Calculated properties

Within r2SCAN with HSE06 band edges, a Mg atom occupying a Ge lattice site (Mg_Ge) in zinc-blende Ge₀.₅Si₀.₅ (#216) (remark: a charge may not be stable) is found to have a transition level ε(0/1-) measured from the VBM of 0.42 eV and a transition level ε(0/1-) measured down from the CBM of 0.67 eV.

A Ta atom occupying a B lattice site (Ta_B) in h-BN (μi = μi(pure element) for every species) was studied in hybrid DFT (HSE06) (remark: a hybrid suits this metal reservoir poorly; not checked against measurements), where its formation energy for EF in the middle of the band gap equals 6.02 eV, its favoured charge state with the Fermi energy at the middle of the band gap equals 1 e, its formation energy in the +2 charge state with the Fermi level at the valence band maximum equals 1.29 eV, its formation energy in the +1 charge state with the Fermi level at the valence band maximum equals 3.26 eV, its formation energy in the 0 charge state with the Fermi level at the valence band maximum equals 6.37 eV and its formation energy in the -1 charge state with the Fermi level at the valence band maximum equals 10.78 eV.